Computed values

When a sheet of In3AlGa2S6 is calculated with HSE06 (remark: doubtful: it includes the strain energy of another functional's geometry), the enthalpy of mixing from the two-dimensional end members InGaS₂ and InAlS₂ of the same structure type is -3.398 meV atom⁻¹.